[r2SCAN] ordered In0.25Al0.75P0.5As0.5 [Cm], (010) surface, film 10.0 angstroms in thickness: VBM depth below vacuum = 5.68 eV
[sX-LDA] SnGeS3 [P21/c], sheet, 1 layer: VBM depth below vacuum = 6.11 eV
[SCAN+rVV10] AuLaO [R-3m], (11-20) surface, film 6.1 angstroms in thickness: VBM depth below vacuum = 3.92 eV
[LDA] In2PSb [C2], (100) surface, 10.9 Å film: VBM depth below vacuum = 4.91 eV
[PBEsol+SOC] ErLiS2 [R-3m], (11-20) surface, film 3.9 angstroms in thickness: VBM depth below vacuum = 5.38 eV
[HISS] YScCSe [R3m], (11-20) surface, 7.1 Å film: VBM depth below vacuum = 4.43 eV
[r2SCAN+SOC] FrLuS2 [R-3m], (11-20) surface, film 9.9 angstroms in thickness: VBM depth below vacuum = 4.04 eV
[HSE06] Sc3Ga2N5 [Immm], (001) surface, 7.7 Å film: VBM depth below vacuum = 3.26 eV
[HSE06] GeO6Pd2, neutral vacancy on the O sublattice (next to 2 Ge and 1 Pd) in a sheet, 27-site supercell (remark: doubtful): VBM depth below vacuum = 7.80 eV
[LDA] baddeleyite titanium(IV) oxide, (010) surface, film 4.9 angstroms in thickness: VBM depth below vacuum = 7.01 eV [measured: TiO2 (anatase, I41/amd): ionisation energy 7.3 eV (valence band maximum relative to vacuum)]
[HSE06] Bi2Se2Te [Immm], (100) surface, film 12.7 angstroms in thickness: VBM depth below vacuum = 5.57 eV
[LDA] HfS2 [Fd-3m], (001) surface, 12.8 Å film: VBM depth below vacuum = 6.05 eV